Calculated properties

When Ba3EuNb2O9 in P-3m1 is calculated with r2SCAN meta-GGA, the per-atom electron population of the occupied Nb(4d) states is 2.6, the DOS-weighted average of E − EF over occupied Nb 4d states is -6.40 eV, the per-atom electron population of the occupied O(2p) states is 5.0 and the DOS-weighted average of E − EF over occupied O 2p states is -5.03 eV.
We ran r2SCAN+rVV10 on KInBr4 in Pnna and found that its per-atom electron population of the occupied K(3p) states is 6.0, its occupied K 3p band center relative to the valence band maximum is -11.66 eV, its per-atom electron population of the occupied In(5s) states is 0.9, its occupied In 5s band center relative to the valence band maximum is -5.46 eV, its per-atom electron population of the occupied In(5p) states is 1.4 and its per-atom electron population of the occupied Br(4p) states is 5.4.
When Ba2ScSnSe5 in Cmc21 is calculated with r2SCAN+rVV10, the per-atom electron population of the occupied Ba(5p) states is 6.0, the DOS-weighted average of E − EF over occupied Ba 5p states is -13.54 eV, the per-atom electron population of the occupied Sc(3d) states is 1.6, the per-atom electron population of the occupied Sn(5s) states is 1.6, the DOS-weighted average of E − EF over occupied Sn 5s states is -7.09 eV and the per-atom electron population of the occupied Sn(5p) states is 2.0.
We ran r2SCAN meta-GGA on Mg2Ru5SnSi2 in P4/mbm and found that its per-atom electron population of the occupied Ru(4d) states is 7.7, its DOS-weighted average of E − EF over occupied Ru 4d states is -2.19 eV, its per-atom electron population of the occupied Sn(5s) states is 1.2, its DOS-weighted average of E − EF over occupied Sn 5s states is -8.29 eV, its per-atom electron population of the occupied Sn(5p) states is 2.7 and its DOS-weighted average of E − EF over occupied Sn 5p states is -3.68 eV.
We ran r2SCAN meta-GGA on Sr2PdPt in P21/m and found that its per-atom electron population of the occupied Pd(4d) states is 9.7, its DOS-weighted average of E − EF over occupied Pd 4d states is -2.27 eV, its per-atom electron population of the occupied Pt(5d) states is 9.5 and its DOS-weighted average of E − EF over occupied Pt 5d states is -2.33 eV.
We ran r2SCAN meta-GGA on AgInGe2O6 in C2/c and found that its per-atom electron population of the occupied Ag(4d) states is 9.9, its occupied Ag 4d band center relative to the valence band maximum is -1.45 eV, its per-atom electron population of the occupied In(5s) states is 0.5, its occupied In 5s band center relative to the valence band maximum is -6.68 eV, its per-atom electron population of the occupied In(5p) states is 0.7 and its occupied In 5p band center relative to the valence band maximum is -5.04 eV.
When CaRh6Si3As in P-6m2 is calculated with r2SCAN meta-GGA, the per-atom electron population of the occupied As(4p) states is 3.3 and the DOS-weighted average of E − EF over occupied As 4p states is -5.69 eV.
When Rb3Ta2AsS11 in Cc is calculated with r2SCAN+rVV10, the per-atom electron population of the occupied S(3p) states is 4.5 and the occupied S 3p band center relative to the valence band maximum is -2.55 eV.
We ran r2SCAN meta-GGA on HfNi2B2 in I4/mmm and found that its per-atom electron population of the occupied Hf(5d) states is 3.0, its DOS-weighted average of E − EF over occupied Hf 5d states is -3.61 eV, its per-atom electron population of the occupied Ni(3d) states is 8.7, its DOS-weighted average of E − EF over occupied Ni 3d states is -2.76 eV, its per-atom electron population of the occupied B(2p) states is 2.7 and its DOS-weighted average of E − EF over occupied B 2p states is -4.17 eV.
When Na3Th2PaTe6 in C2/m is calculated with r2SCAN+rVV10, the per-atom electron population of the occupied Te(5s) states is 1.7, the DOS-weighted average of E − EF over occupied Te 5s states is -11.72 eV, the per-atom electron population of the occupied Te(5p) states is 4.6 and the DOS-weighted average of E − EF over occupied Te 5p states is -3.37 eV.
We ran r2SCAN+rVV10 on K6TeCl4 in Cmcm and found that its per-atom electron population of the occupied K(3p) states is 6.0, its occupied K 3p band center relative to the valence band maximum is -14.22 eV, its per-atom electron population of the occupied Te(5s) states is 1.8, its occupied Te 5s band center relative to the valence band maximum is -9.25 eV, its per-atom electron population of the occupied Te(5p) states is 5.4 and its occupied Te 5p band center relative to the valence band maximum is -0.86 eV.
We ran r2SCAN meta-GGA on TbIrSi3 in I4mm and found that its per-atom electron population of the occupied Tb(5d) states is 2.2, its DOS-weighted average of E − EF over occupied Tb 5d states is -3.55 eV, its per-atom electron population of the occupied Ir(5d) states is 8.1, its DOS-weighted average of E − EF over occupied Ir 5d states is -4.15 eV, its per-atom electron population of the occupied Si(3p) states is 2.7 and its DOS-weighted average of E − EF over occupied Si 3p states is -4.53 eV.